First-principles data

formula & symmetry & theory & result \\
\hline
C$_{4}$H$_{7}$KO$_{6}$ & Cc, no. 9 & r2SCAN+rVV10 and r2SCAN & C$_{44}$ 9.5 GPa; C$_{55}$ 16.2 GPa; C$_{66}$ 8.5 GPa; C$_{15}$ -1.7 GPa; C$_{25}$ -0.2 GPa; C$_{35}$ -21.3 GPa \\
AlO(OH) (aluminium oxide hydroxide) & Cmc2$_{1}$, no. 36 & r2SCAN+rVV10 and r2SCAN & C$_{11}$ 362 GPa; C$_{12}$ 20.9 GPa; C$_{13}$ 91.4 GPa; C$_{22}$ 133 GPa; C$_{23}$ 75.1 GPa; C$_{33}$ 332 GPa \\
NiGa2O4 & P4122 & r2SCAN+U and PBEsol+U & C$_{11}$ 354 GPa; C$_{12}$ 120 GPa; C$_{13}$ 168 GPa; C$_{33}$ 300 GPa; C$_{44}$ 115 GPa; C$_{66}$ 68.1 GPa \\
BaAu$_{2}$F$_{8}$ & I-4, no. 82 & r²SCAN & C$_{16}$ -5.0 GPa \\
MgGaON & Pca21 & r²SCAN & C$_{44}$ 63.3 GPa; C$_{55}$ 77.2 GPa; C$_{66}$ 66.7 GPa \\
AgCrHfS$_{4}$ & Cm, no. 8 & r2SCAN and PBEsol+U & C$_{44}$ 40.7 GPa; C$_{55}$ 30.3 GPa; C$_{66}$ 9.8 GPa; C$_{15}$ 5.5 GPa; C$_{25}$ 2.7 GPa; C$_{35}$ -17.7 GPa \\
Sm(HCO2)3 & R3m & r²SCAN & C$_{11}$ 144 GPa; C$_{12}$ 75.6 GPa; C$_{13}$ 55.3 GPa; C$_{33}$ 136 GPa; C$_{44}$ 35.2 GPa; C$_{14}$ -9.1 GPa \\
4H-ZnSe & P63mc & r²SCAN & C$_{11}$ 108 GPa; C$_{12}$ 49.3 GPa; C$_{13}$ 37.2 GPa; C$_{33}$ 124 GPa; C$_{44}$ 25.4 GPa \\
In$_{3}$PS$_{3}$ & Pmn2$_{1}$, no. 31 & r2SCAN+rVV10 and r2SCAN & C$_{11}$ 83.6 GPa; C$_{12}$ 8.5 GPa; C$_{13}$ 23.2 GPa; C$_{22}$ 63.7 GPa; C$_{23}$ 23.7 GPa; C$_{33}$ 40.9 GPa \\
TiNbO4 & I41md & PBEsol+U & C$_{11}$ 440 GPa; C$_{12}$ 31.1 GPa; C$_{13}$ 147 GPa; C$_{33}$ 337 GPa; C$_{44}$ 85.5 GPa; C$_{66}$ 37.0 GPa \\
Sr$_{3}$Ga$_{3}$NbSi$_{2}$O$_{14}$ (strontium niobium gallium silicate) & P321, no. 150 & r²SCAN & C$_{11}$ 156 GPa; C$_{12}$ 66.8 GPa; C$_{13}$ 74.8 GPa; C$_{33}$ 199 GPa; C$_{44}$ 54.0 GPa; C$_{14}$ -3.4 GPa \\
ordered Mg$_{0.25}$Zn$_{0.75}$O & Cm, no. 8 & r²SCAN & C$_{46}$ 0.0 GPa \\
CrTa$_{3}$(PO$_{4}$)$_{6}$ & R3, no. 146 & r2SCAN+U and HSE06 & C$_{15}$ -0.5 GPa \\
Zr2Pt2AlSb & I-42d & r²SCAN & C$_{11}$ 223 GPa; C$_{12}$ 107 GPa; C$_{13}$ 105 GPa; C$_{33}$ 220 GPa; C$_{44}$ 74.3 GPa; C$_{66}$ 73.8 GPa \\
Y$_{3}$CuSiS$_{7}$ & P6$_{3}$, no. 173 & r²SCAN & C$_{11}$ 135 GPa; C$_{12}$ 43.3 GPa; C$_{13}$ 55.0 GPa; C$_{33}$ 91.8 GPa; C$_{44}$ 40.3 GPa \\
Pb$_{3}$ZrTi$_{2}$O$_{9}$ & Pmm2, no. 25 & r²SCAN & C$_{44}$ 44.0 GPa; C$_{55}$ 31.9 GPa; C$_{66}$ 90.7 GPa \\
GaAl$_{2}$N$_{3}$ & Cm, no. 8 & r²SCAN & C$_{44}$ 122 GPa; C$_{55}$ 136 GPa; C$_{66}$ 117 GPa; C$_{15}$ -19.2 GPa; C$_{25}$ 15.9 GPa; C$_{35}$ 14.6 GPa \\
CrTa$_{2}$O$_{5}$N & Pmn2$_{1}$, no. 31 & r2SCAN+U and HSE06 & C$_{11}$ 491 GPa; C$_{12}$ 165 GPa; C$_{13}$ 167 GPa; C$_{22}$ 303 GPa; C$_{23}$ 211 GPa; C$_{33}$ 303 GPa \\
BiB3O6 & Pca21 & r²SCAN & C$_{11}$ 321 GPa; C$_{12}$ 58.5 GPa; C$_{13}$ 71.4 GPa; C$_{22}$ 315 GPa; C$_{23}$ 47.7 GPa; C$_{33}$ 350 GPa \\
TlP$_{5}$ (thallium pentaphosphide) & Pmc2$_{1}$, no. 26 & r²SCAN & C$_{44}$ 12.8 GPa; C$_{55}$ 16.0 GPa; C$_{66}$ 3.4 GPa \\
RbZnPO$_{4}$ (rubidium zinc phosphate) & P2$_{1}$, no. 4 & r²SCAN & C$_{11}$ 69.5 GPa; C$_{12}$ 30.6 GPa; C$_{13}$ 28.5 GPa; C$_{22}$ 93.0 GPa; C$_{23}$ 33.2 GPa; C$_{33}$ 45.8 GPa \\
Au3VSe4 & P-43m & r2SCAN+rVV10 and r2SCAN & C$_{11}$ 62.2 GPa; C$_{12}$ 22.5 GPa; C$_{44}$ 11.3 GPa \\
LiEuPSe$_{4}$ & Ama2, no. 40 & PBEsol+U & C$_{11}$ 61.6 GPa; C$_{12}$ 18.6 GPa; C$_{13}$ 19.3 GPa; C$_{22}$ 53.2 GPa; C$_{23}$ 17.0 GPa; C$_{33}$ 35.0 GPa \\
ordered Cd$_{0.6}$Zn$_{0.4}$Te$_{0.2}$Se$_{0.8}$ & Imm2, no. 44 & r2SCAN+rVV10 and r2SCAN & C$_{44}$ 27.1 GPa; C$_{55}$ 25.8 GPa; C$_{66}$ 11.5 GPa \\